Simulation summary

r2SCAN run on rhombohedral Na3YCl6 (sodium yttrium chloride) (R-3, no. 148) (remark: doubtful) finished: hole mass (harmonic mean over directions) = 3.172 m_e
PBEsol run on CsRbLi2SiO4 (P-1) (remark: doubtful: two programs disagree under PBEsol) finished: hole mass (harmonic mean over directions) = 3.596 m_e
mTASK run on cubic NaSr2O6At (Fm-3m, no. 225) (remark: doubtful) finished: hole mass (harmonic mean over directions) = 1.518 m_e
WC run on orthorhombic ordered Ba0.75Ca0.25S (Cmmm, no. 65) finished: hole mass (harmonic mean over directions) = 0.541 m_e
r2SCAN+D3(BJ) run on triclinic HgHI (P1, no. 1), 2D form, N = 2 layers (remark: doubtful) finished: hole mass (harmonic mean over directions) = 4.091 m_e
r2SCAN+rVV10 run on orthorhombic CsH2I (Pmmn, no. 59) (remark: doubtful) finished: hole mass (harmonic mean over directions) = 1.645 m_e
TPSS run on monoclinic Bi7SbS12 (Pm, no. 6) finished: hole mass (harmonic mean over directions) = 3.998 m_e
TASK run on rhombohedral CaMg3O8 (R-3, no. 148) finished: hole mass (harmonic mean over directions) = 1.278 m_e
TASK run on orthorhombic ordered Mg0.25Zn0.5Hg0.25S0.25Te0.75 (Amm2, no. 38) finished: hole mass (harmonic mean over directions) = 0.278 m_e
PBEsol run on orthorhombic CsAu2As (Cmcm, no. 63) finished: hole mass (harmonic mean over directions) = 0.576 m_e, highest zone-centre vibration of the computed cell = 271.7 cm⁻¹
PBEsol+D3(BJ) run on MgI2 (P3m1), sheet, 2 layers finished: hole mass (harmonic mean over directions) = 1.135 m_e
PBEsol run on CsGaSe2 (C2/c) finished: hole mass (harmonic mean over directions) = 1.253 m_e, shear modulus (Hill average) = 6.87 GPa, Young's modulus (Hill average) = 17.64 GPa, Poisson's ratio (Hill average) = 0.284, longitudinal speed of sound in a polycrystal = 2.249 km/s
r2SCAN run on Sr6TiO8 (Fm-3m) finished: hole mass (harmonic mean over directions) = 1.336 m_e
HSE06 run on monoclinic Tl2ReBr6 (C2/m, no. 12), 2D form, N = 2 layers (remark: not the ground state; doubtful) finished: hole mass (harmonic mean over directions) = 1.288 m_e
SCAN+rVV10 run on monoclinic ordered Al0.5In0.25Ga0.25Se0.5S0.5 (Cm, no. 8) finished: hole mass (harmonic mean over directions) = 0.411 m_e
optB88-vdW run on monoclinic YLuCl2Br4 (C2, no. 5) finished: hole mass (harmonic mean over directions) = 1.211 m_e, energy of mixing from YClBr2 and LuClBr2 in the C2/m structure = -0.193 meV/atom